[r2SCAN with half a core hole] amorphous In-Ga-Zn-O (In:Ga:Zn = 2:1:3), O atom (neighbours Zn at 1.89 Å (which has 5 O), Ga at 1.92 Å (4 O), Zn at 1.97 Å (4 O), In at 2.45 Å (6 O); 3.93 Å from the defect) at an O vacancy (charge +2; the missing O was bonded to 2 In, 1 Ga and 1 Zn; nearest metals In at 2.2 Å, Ga at 2.3 Å, In at 2.3 Å, Zn at 2.9 Å and Zn at 3.4 Å), broadened by 1 eV, energy scale aligned to the experimental peak of ZnO (remark: not checked against measurements; a learned potential made the glass; includes a lasting rearrangement of the glass): peak cross-section of the O K-edge absorption (1st of 3 peaks) = 0.77 Mb, peak cross-section of the O K-edge absorption (2nd of 3 peaks) = 1.21 Mb, peak cross-section of the O K-edge absorption (3rd of 3 peaks) = 0.57 Mb
[r2SCAN with a full core hole] amorphous gallium-zinc oxide (1:2 Ga:Zn), O atom (neighbours Zn at 1.89 Å (which has 3 O), Zn at 1.98 Å (4 O), Zn at 2.08 Å (4 O), Zn at 2.12 Å (4 O)), quenched sample no. 4, free of defects, convolved with a 1 eV broadening function, energies calibrated on the observed peak of ZnO (remark: not checked against measurements; a learned potential made the glass): peak cross-section of the O K-edge absorption (1st of 4 peaks) = 1.01 Mb, peak cross-section of the O K-edge absorption (2nd of 4 peaks) = 0.77 Mb, peak cross-section of the O K-edge absorption (3rd of 4 peaks) = 0.55 Mb, peak cross-section of the O K-edge absorption (4th of 4 peaks) = 0.48 Mb
[LAK with a full core hole on r2SCAN geometries] amorphous Ga-Zn oxide (Ga:Zn = 5:1), O atom (neighbours Ga at 1.84 Å (which has 4 O), Ga at 1.95 Å (4 O), Ga at 2.09 Å (4 O); 1.99 Å from the defect) at an O vacancy (charge +2; the missing O was bonded to 3 Ga; nearest metals Ga at 1.7 Å, Ga at 2.4 Å, Ga at 2.7 Å, Ga at 2.9 Å and Ga at 3.2 Å), 1 eV broadening, energy scale calibrated to ZnO's measured peak (remark: not checked against measurements; a learned potential made the glass): peak cross-section of the O K-edge absorption (1st of 4 peaks) = 1.20 Mb, peak cross-section of the O K-edge absorption (2nd of 4 peaks) = 1.14 Mb, peak cross-section of the O K-edge absorption (3rd of 4 peaks) = 0.65 Mb, peak cross-section of the O K-edge absorption (4th of 4 peaks) = 0.64 Mb
[LAK with a full core hole on r2SCAN geometries] amorphous In-Ga oxide (In:Ga = 1:5), O atom (neighbours Ga at 1.81 Å (which has 4 O), Ga at 1.84 Å (4 O), Ga at 2.06 Å (6 O)), defect-free, quenched sample 3, 1 eV broadening, energy scale calibrated to ZnO's measured peak (remark: not checked against measurements; a learned potential made the glass): peak cross-section of the O K-edge absorption (1st of 2 peaks) = 1.20 Mb, peak cross-section of the O K-edge absorption (2nd of 2 peaks) = 0.78 Mb
[r2SCAN with a full core hole] amorphous In-Ga-Zn-O (In:Ga:Zn = 1:2:1), O atom (neighbours Ga at 1.84 Å (which has 4 O), Zn at 1.91 Å (4 O), In at 2.15 Å (5 O)), quenched sample no. 6, free of defects, convolved with a 1 eV broadening function, energies calibrated on the observed peak of ZnO (remark: not checked against measurements; a learned potential made the glass): peak cross-section of the O K-edge absorption (1st of 4 peaks) = 0.96 Mb, peak cross-section of the O K-edge absorption (2nd of 4 peaks) = 0.99 Mb, peak cross-section of the O K-edge absorption (3rd of 4 peaks) = 0.43 Mb, peak cross-section of the O K-edge absorption (4th of 4 peaks) = 0.37 Mb
[LAK with a full core hole on r2SCAN geometries] amorphous In-Ga-Zn oxide (In:Ga:Zn = 3:2:1), O atom (neighbours Ga at 1.87 Å (which has 5 O), Zn at 1.93 Å (5 O), In at 2.09 Å (5 O)), defect-free, quenched sample 6, 1 eV broadening, energy scale calibrated to ZnO's measured peak (remark: not checked against measurements; a learned potential made the glass): peak cross-section of the O K-edge absorption (1st of 3 peaks) = 0.92 Mb, peak cross-section of the O K-edge absorption (2nd of 3 peaks) = 0.86 Mb, peak cross-section of the O K-edge absorption (3rd of 3 peaks) = 0.42 Mb
[r2SCAN with half a core hole] amorphous indium-gallium oxide (1:2 In:Ga), O atom (neighbours Ga at 1.80 Å (which has 4 O), Ga at 1.88 Å (4 O), In at 2.13 Å (5 O); 1.42 Å from the defect) at an O vacancy (charge +2; the missing O was bonded to 1 In and 2 Ga; nearest metals Ga at 1.7 Å, Ga at 1.9 Å, In at 2.2 Å, In at 3.2 Å and Ga at 3.5 Å), broadened by 1 eV, energy scale aligned to the experimental peak of ZnO (remark: not checked against measurements; a learned potential made the glass): peak cross-section of the O K-edge absorption (1st of 2 peaks) = 1.24 Mb, peak cross-section of the O K-edge absorption (2nd of 2 peaks) = 0.81 Mb
[LAK with a full core hole on r2SCAN geometries] a-InGaZnO4 at a low density of 4.75 g/cm³, O atom (neighbours Ga at 1.95 Å (which has 4 O), In at 2.15 Å (5 O), In at 2.16 Å (5 O), In at 2.62 Å (6 O)), quenched sample no. 5, free of defects, convolved with a 1 eV broadening function, energies calibrated on the observed peak of ZnO (remark: not checked against measurements; a learned potential made the glass): peak cross-section of the O K-edge absorption (1st of 2 peaks) = 1.34 Mb, peak cross-section of the O K-edge absorption (2nd of 2 peaks) = 0.55 Mb
[LAK with a full core hole on r2SCAN geometries] amorphous gallium-zinc oxide (2:1 Ga:Zn), O atom (of a hydroxyl; neighbours Ga at 1.84 Å (which has 4 O), Zn at 2.00 Å (4 O); H at 0.973 Å; 0.97 Å from the defect) at interstitial H (charge +1; as a hydroxyl; nearest metals Ga at 2.5 Å, Zn at 2.6 Å, Ga at 3.2 Å, Zn at 3.3 Å and Ga at 3.3 Å), broadened by 1 eV, energy scale aligned to the experimental peak of ZnO (remark: not checked against measurements; a learned potential made the glass; includes a lasting rearrangement of the glass): peak cross-section of the O K-edge absorption (the only peak) = 1.43 Mb
[r2SCAN with half a core hole] amorphous indium-zinc oxide (2:1 In:Zn), O atom (neighbours Zn at 2.00 Å (which has 4 O), Zn at 2.02 Å (5 O), In at 2.11 Å (6 O), In at 2.19 Å (6 O)), quenched sample no. 1, free of defects, convolved with a 1 eV broadening function, energies calibrated on the observed peak of ZnO (remark: not checked against measurements; a learned potential made the glass): peak cross-section of the O K-edge absorption (1st of 3 peaks) = 0.88 Mb, peak cross-section of the O K-edge absorption (2nd of 3 peaks) = 0.88 Mb, peak cross-section of the O K-edge absorption (3rd of 3 peaks) = 0.97 Mb
[LAK with a full core hole on r2SCAN geometries] amorphous In-Ga-Zn-O (In:Ga:Zn = 1:1:2), O atom (of a hydroxyl; neighbours Zn at 1.96 Å (which has 4 O), Zn at 2.00 Å (5 O), In at 2.29 Å (6 O); H at 1.020 Å; 1.02 Å from the defect) at interstitial H (charge +1; as a hydroxyl; nearest metals Zn at 2.4 Å, Zn at 2.4 Å, Zn at 2.5 Å, In at 2.7 Å and Zn at 2.8 Å), broadened by 1 eV, energy scale aligned to the experimental peak of ZnO (remark: not checked against measurements; a learned potential made the glass; includes a lasting rearrangement of the glass): peak cross-section of the O K-edge absorption (1st of 2 peaks) = 0.66 Mb, peak cross-section of the O K-edge absorption (2nd of 2 peaks) = 1.46 Mb
[LAK with a full core hole on r2SCAN geometries] amorphous Ga2O3, O atom (neighbours Ga at 1.86 Å (which has 4 O), Ga at 1.87 Å (4 O), Ga at 1.90 Å (4 O)), quenched sample no. 7, free of defects, convolved with a 1 eV broadening function, energies calibrated on the observed peak of ZnO (remark: not checked against measurements; a learned potential made the glass): peak cross-section of the O K-edge absorption (1st of 3 peaks) = 1.16 Mb, peak cross-section of the O K-edge absorption (2nd of 3 peaks) = 1.14 Mb, peak cross-section of the O K-edge absorption (3rd of 3 peaks) = 0.37 Mb
[r2SCAN with half a core hole] amorphous gallium-zinc oxide (1:1 Ga:Zn), O atom (neighbours Ga at 1.82 Å (which has 4 O), Zn at 1.91 Å (4 O), Zn at 2.04 Å (4 O)), quenched sample no. 7, free of defects, convolved with a 1 eV broadening function, energies calibrated on the observed peak of ZnO (remark: not checked against measurements; a learned potential made the glass): peak cross-section of the O K-edge absorption (1st of 2 peaks) = 1.33 Mb, peak cross-section of the O K-edge absorption (2nd of 2 peaks) = 0.49 Mb
[LAK with a full core hole on r2SCAN geometries] amorphous In-Zn oxide (In:Zn = 1:5), O atom (neighbours Zn at 1.93 Å (which has 4 O), Zn at 1.96 Å (4 O), Zn at 1.99 Å (4 O), Zn at 2.28 Å (4 O)), defect-free, quenched sample 4, 1 eV broadening, energy scale calibrated to ZnO's measured peak (remark: not checked against measurements; a learned potential made the glass): peak cross-section of the O K-edge absorption (1st of 3 peaks) = 1.14 Mb, peak cross-section of the O K-edge absorption (2nd of 3 peaks) = 0.56 Mb, peak cross-section of the O K-edge absorption (3rd of 3 peaks) = 0.56 Mb
[r2SCAN with a full core hole] amorphous gallium-zinc oxide (1:5 Ga:Zn), O atom (neighbours Zn at 1.88 Å (which has 4 O), Zn at 1.90 Å (4 O), Zn at 1.90 Å (4 O)), quenched sample no. 5, free of defects, convolved with a 1 eV broadening function, energies calibrated on the observed peak of ZnO (remark: not checked against measurements; a learned potential made the glass): peak cross-section of the O K-edge absorption (1st of 3 peaks) = 0.87 Mb, peak cross-section of the O K-edge absorption (2nd of 3 peaks) = 0.83 Mb, peak cross-section of the O K-edge absorption (3rd of 3 peaks) = 0.46 Mb
[r2SCAN with half a core hole] amorphous indium-zinc oxide (1:2 In:Zn), O atom (neighbours Zn at 1.92 Å (which has 4 O), Zn at 1.95 Å (4 O), In at 2.09 Å (6 O); 3.96 Å from the defect) at an O vacancy (charge 0; the missing O was bonded to 2 In and 2 Zn; nearest metals In at 1.5 Å, Zn at 1.9 Å, In at 2.6 Å, Zn at 3.0 Å and Zn at 3.0 Å), broadened by 1 eV, energy scale aligned to the experimental peak of ZnO (remark: not checked against measurements; a learned potential made the glass): peak cross-section of the O K-edge absorption (1st of 5 peaks) = 0.87 Mb, peak cross-section of the O K-edge absorption (2nd of 5 peaks) = 0.84 Mb, peak cross-section of the O K-edge absorption (3rd of 5 peaks) = 0.78 Mb, peak cross-section of the O K-edge absorption (4th of 5 peaks) = 0.77 Mb, peak cross-section of the O K-edge absorption (5th of 5 peaks) = 0.56 Mb
[r2SCAN with half a core hole] amorphous In-Ga-Zn-O (In:Ga:Zn = 10:1:1), O atom (neighbours In at 2.05 Å (which has 5 O), In at 2.07 Å (6 O), In at 2.12 Å (5 O)), quenched sample no. 5, free of defects, convolved with a 1 eV broadening function, energies calibrated on the observed peak of ZnO (remark: not checked against measurements; a learned potential made the glass): peak cross-section of the O K-edge absorption (1st of 2 peaks) = 1.12 Mb, peak cross-section of the O K-edge absorption (2nd of 2 peaks) = 0.76 Mb
[r2SCAN with a full core hole] amorphous In-Ga-Zn-O (In:Ga:Zn = 5:1:6), O atom (neighbours Zn at 1.98 Å (which has 4 O), In at 2.03 Å (6 O), In at 2.06 Å (5 O)), quenched sample no. 5, free of defects, convolved with a 1 eV broadening function, energies calibrated on the observed peak of ZnO (remark: not checked against measurements; a learned potential made the glass): peak cross-section of the O K-edge absorption (1st of 3 peaks) = 0.57 Mb, peak cross-section of the O K-edge absorption (2nd of 3 peaks) = 1.08 Mb, peak cross-section of the O K-edge absorption (3rd of 3 peaks) = 0.88 Mb
[LAK with a full core hole on r2SCAN geometries] amorphous In2O3, mean spectrum of 8 random O atoms, quenched sample no. 5, free of defects, convolved with a 1 eV broadening function, energies calibrated on the observed peak of ZnO (remark: not checked against measurements; a learned potential made the glass): peak cross-section of the O K-edge absorption (1st of 2 peaks) = 1.01 Mb, peak cross-section of the O K-edge absorption (2nd of 2 peaks) = 0.63 Mb
[r2SCAN with a full core hole] amorphous In-Ga-Zn-O (In:Ga:Zn = 2:1:1), O atom (neighbours Ga at 1.86 Å (which has 4 O), Ga at 1.95 Å (5 O), Ga at 1.97 Å (4 O)), quenched sample no. 7, free of defects, convolved with a 1 eV broadening function, energies calibrated on the observed peak of ZnO (remark: not checked against measurements; a learned potential made the glass): peak cross-section of the O K-edge absorption (the only peak) = 1.31 Mb
[LAK with a full core hole on r2SCAN geometries] amorphous In-Ga-Zn-O (In:Ga:Zn = 1:3:2), O atom (neighbours Ga at 1.85 Å (which has 4 O), Zn at 1.99 Å (4 O), In at 2.10 Å (5 O); 2.66 Å from the defect) at an O vacancy (charge 0; the missing O was bonded to 1 In, 1 Ga and 2 Zn; nearest metals Ga at 1.5 Å, Zn at 1.5 Å, Zn at 2.3 Å, In at 2.7 Å and Ga at 3.4 Å), broadened by 1 eV, energy scale aligned to the experimental peak of ZnO (remark: not checked against measurements; a learned potential made the glass): peak cross-section of the O K-edge absorption (1st of 3 peaks) = 1.10 Mb, peak cross-section of the O K-edge absorption (2nd of 3 peaks) = 0.81 Mb, peak cross-section of the O K-edge absorption (3rd of 3 peaks) = 0.75 Mb
[r2SCAN with half a core hole] amorphous indium-gallium oxide (2:1 In:Ga), O atom (neighbours Ga at 1.85 Å (which has 4 O), In at 2.08 Å (4 O), In at 2.16 Å (6 O)), quenched sample no. 6, free of defects, convolved with a 1 eV broadening function, energies calibrated on the observed peak of ZnO (remark: not checked against measurements; a learned potential made the glass): peak cross-section of the O K-edge absorption (1st of 2 peaks) = 1.05 Mb, peak cross-section of the O K-edge absorption (2nd of 2 peaks) = 1.13 Mb
[r2SCAN with a full core hole] amorphous indium-zinc oxide (5:1 In:Zn), O atom (of a hydroxyl; neighbours In at 2.26 Å (which has 6 O), In at 2.32 Å (5 O), In at 2.41 Å (6 O); H at 0.990 Å; 0.99 Å from the defect) at interstitial H (charge +1; as a hydroxyl; nearest metals In at 2.6 Å, In at 2.7 Å, In at 2.9 Å, In at 3.0 Å and In at 3.2 Å), broadened by 1 eV, energy scale aligned to the experimental peak of ZnO (remark: not checked against measurements; a learned potential made the glass): peak cross-section of the O K-edge absorption (1st of 3 peaks) = 0.89 Mb, peak cross-section of the O K-edge absorption (2nd of 3 peaks) = 1.12 Mb, peak cross-section of the O K-edge absorption (3rd of 3 peaks) = 1.04 Mb
[LAK with a full core hole on r2SCAN geometries] amorphous In-Ga-Zn-O (In:Ga:Zn = 1:4:1), O atom (neighbours Zn at 1.95 Å (which has 5 O), Ga at 1.98 Å (5 O), Ga at 1.99 Å (5 O), Ga at 2.02 Å (5 O)), quenched sample no. 6, free of defects, convolved with a 1 eV broadening function, energies calibrated on the observed peak of ZnO (remark: not checked against measurements; a learned potential made the glass): peak cross-section of the O K-edge absorption (1st of 2 peaks) = 1.31 Mb, peak cross-section of the O K-edge absorption (2nd of 2 peaks) = 0.87 Mb